CeBa2NaS4 (space group P2/m, no. 10) by r2SCAN+rVV10 → E(VB) − E(VB−1) in the spin channel of the valence-band maximum 1.45 eV, energy spacing ΔE between the α- and β-spin valence-band tops 1.49 eV
tolovkite (IrSbS) by DFT-r2SCAN → energy separation between the two highest valence bands 0.05 eV
BaAgZnIn2 (space group Imm2) by DFT-r2SCAN → atomic volume 26.3 Å3/atom
VCa5O6 (space group C2/m, no. 12) by r2SCAN+U → C44 91.9 GPa, C55 92.2 GPa, C66 83.5 GPa, C15 -11.0 GPa, C25 9.4 GPa, C35 -0.2 GPa